Cd$_{2}$CuLuSe$_{4}$ (space group Pnma, #62); r2SCAN+rVV10; net magnetic moment μ: 0.0 μ_B/atom